Computed values

The (110) facet of NbFe4Pt5 in P4/mmm (7.7 Å thick film) was studied in DFT-r2SCAN, where its surface energy equals 2.4 J/m2. Within DFT-PBEsol, the (100) surface of Ta2SnSe4 in Imm2 (5.1 Å film) is found to have a surface energy of 0.9 J/m2. Within DFT-HSE06, the (100) facet of Cu2ZnO3 in Pmmn (3.9 Å thick film) (remark: doubtful: it includes the strain energy of another functional's geometry) is found to have a surface energy of 0.8 J/m2. The (100) facet of Hf2CoSn in P21/m (5.4 Å thick film) was studied in HSEsol (remark: doubtful: it includes the strain energy of another functional's geometry), where its surface energy equals 1.5 J/m2. The (100) facet of VCr7 in I4/mmm (8.0 Å thick film) was studied in DFT-PBEsol, where its surface energy equals 3.5 J/m2. Within DFT-HSE06, the (001) facet of Pd5Al2 in C2/c (3.6 Å thick film) (remark: doubtful: it includes the strain energy of another functional's geometry) is found to have a surface energy of 1.6 J/m2. Within DFT-PBEsol, the (10-10) facet of CuIn6Sb2 in P-62m (20.4 Å thick film) is found to have a surface energy of 0.4 J/m2. The (110) surface of Y3PdCu2 in P4/mmm (4.9 Å film) was studied in DFT-HSE06 (remark: doubtful: it includes the strain energy of another functional's geometry), where its surface energy equals 1.0 J/m2. The (001) surface of HfTi4N4 in I4/m (6.3 Å film) was studied in DFT-PBEsol, where its surface energy equals 1.6 J/m2. The (010) facet of SrHN in Pnma (9.7 Å thick film) was studied in HSE12 (remark: doubtful: it includes the strain energy of another functional's geometry), where its surface energy equals 0.8 J/m2. The (110) facet of radium fluoride in Fm-3m (6.7 Å thick film) was studied in DFT-HSE06, where its surface energy equals 0.4 J/m2. Within DFT-PBEsol, the (001) facet of Zn2ZrGe2 in Cmcm (7.6 Å thick film) is found to have a surface energy of 1.4 J/m2. Within MS-B86bl, the (100) surface of In4PAs2Sb in I-42m (12.3 Å film) (remark: doubtful: it includes the strain energy of another functional's geometry) is found to have a surface energy of 0.8 J/m2. The (001) surface of Ir5Rh4 in Immm (5.7 Å film) was studied in HISS (remark: doubtful: it includes the strain energy of another functional's geometry), where its surface energy equals 3.4 J/m2. The (110) facet of cubic barium fluoride (10.9 Å thick film) was studied in DFT-PBEsol, where its surface energy equals 0.5 J/m2. In the lab, BaF2 (Fm-3m) shows a surface energy of 0.28 J/m² (experimental). The (001) facet of K2HgCl4 in C2/m (13.8 Å thick film) was studied in SCAN+rVV10 (remark: doubtful: it includes the strain energy of another functional's geometry), where its surface energy equals 0.2 J/m2.